NbTaCN (space group P-6m2, no. 187), under biaxial strain of -2% in the (0001) plane / PET-MAD-S 1.6 (machine-learned potential) / E_strained − E_unstrained: 15.94 meV/atom / mean biaxial stress (tension positive): -11.72 GPa
ZnMgGa2Ge2 (space group P3m1) / PET-OMat-S (machine-learned potential) (remark: without LO-TO splitting) / highest optical phonon frequency at Γ: 189 1/cm